1. tetragonal FeCo$_2$Ni (P4/mmm, #123): PET-OMat-S (machine-learned potential) shear modulus (Hill average) 82.69 GPa, Young's modulus (Hill average) 214.1 GPa, elastic constant C11 235.9 GPa, elastic constant C12 150.4 GPa, elastic constant C13 144.3 GPa, elastic constant C33 216.8 GPa
2. orthorhombic VGeSi (Fdd2, #43): SevenNet-l3i5 (machine-learned potential) shear modulus (Hill average) 76.97 GPa, Young's modulus (Hill average) 200.5 GPa, Poisson's ratio (Hill average) 0.303, longitudinal speed of sound in a polycrystal 6.683 km/s, transverse speed of sound in a polycrystal 3.555 km/s, elastic Debye temperature 493.3 K
3. Pb4S3Se (P2/c): SevenNet-l3i5 (machine-learned potential) shear modulus (Hill average) 23.53 GPa, Young's modulus (Hill average) 61.11 GPa, highest zone-centre vibration of the computed cell 204.5 cm⁻¹, energy relative to the I4/mmm order -1.880 meV/atom, Poisson's ratio (Hill average) 0.298, longitudinal speed of sound in a polycrystal 3.308 km/s
4. orthorhombic KScZr$_2$O$_6$ (Amm2, #38): MACE-MPA-0 (machine-learned potential) shear modulus (Hill average) 30.78 GPa, Young's modulus (Hill average) 85.11 GPa, Poisson's ratio (Hill average) 0.383, longitudinal speed of sound in a polycrystal 6.303 km/s, transverse speed of sound in a polycrystal 2.747 km/s, elastic Debye temperature 376.5 K
5. orthorhombic Fe$_2$CoCu (Pmmm, #47): EAM (force field) shear modulus (Hill average) 40.55 GPa, Young's modulus (Hill average) 110.4 GPa, Poisson's ratio (Hill average) 0.361, longitudinal speed of sound in a polycrystal 4.734 km/s, transverse speed of sound in a polycrystal 2.210 km/s, elastic Debye temperature 326.2 K
6. tetragonal Ge$_5$SiN$_8$ (I-4, #82): PET-OMat-S (machine-learned potential) shear modulus (Hill average) 107.4 GPa, Young's modulus (Hill average) 271.8 GPa, elastic constant C11 279.9 GPa, elastic constant C12 151.0 GPa, elastic constant C13 148.5 GPa, elastic constant C33 280.5 GPa
7. AlYO3 (P3m1): SevenNet-l3i5 (machine-learned potential) shear modulus (Hill average) 40.51 GPa, Young's modulus (Hill average) 104.7 GPa, elastic constant C11 248.1 GPa, elastic constant C12 114.1 GPa, elastic constant C13 49.58 GPa, elastic constant C33 59.19 GPa
8. orthorhombic PtNi$_4$Si$_{10}$ (Immm, #71): PET-OMat-S (machine-learned potential) shear modulus (Hill average) 35.68 GPa, Young's modulus (Hill average) 99.17 GPa, Poisson's ratio (Hill average) 0.390, longitudinal speed of sound in a polycrystal 5.912 km/s, transverse speed of sound in a polycrystal 2.515 km/s, elastic Debye temperature 351.6 K
9. orthorhombic FePtNi$_6$ (Pmm2, #25): MACE-MPA-0 (machine-learned potential) shear modulus (Hill average) 81.40 GPa, Young's modulus (Hill average) 215.8 GPa, Poisson's ratio (Hill average) 0.326, longitudinal speed of sound in a polycrystal 5.426 km/s, transverse speed of sound in a polycrystal 2.760 km/s, elastic Debye temperature 405.4 K
10. ScY2AlN4 (P-42m): SevenNet-l3i5+D3(BJ) (machine-learned potential) shear modulus (Hill average) 38.44 GPa, Young's modulus (Hill average) 105.1 GPa, elastic constant C11 173.7 GPa, elastic constant C12 110.7 GPa, elastic constant C13 118.1 GPa, elastic constant C33 147.4 GPa
11. CdI2-type ZrSe$_2$: rev-vdW-DF2 shear modulus (Hill average) 24.09 GPa, Young's modulus (Hill average) 58.18 GPa, elastic constant C11 109.0 GPa, elastic constant C12 22.18 GPa, elastic constant C13 8.49 GPa
12. orthorhombic Cr$_3$Hf$_2$ZrN$_6$ (Amm2, #38): PET-OMat-S (machine-learned potential) shear modulus (Hill average) 112.6 GPa, Young's modulus (Hill average) 287.9 GPa, Poisson's ratio (Hill average) 0.279, longitudinal speed of sound in a polycrystal 6.392 km/s, transverse speed of sound in a polycrystal 3.541 km/s, elastic Debye temperature 534.5 K